We ran DD-PBE0 on a-In-W-O (In:W = 5:1) containing an H_i defect (average over sites) (remark: a learned potential made the glass; not checked against measurements) and found that its ΔE(hydride → OH beside 2 trapped e⁻, q = -1) is -0.80 eV.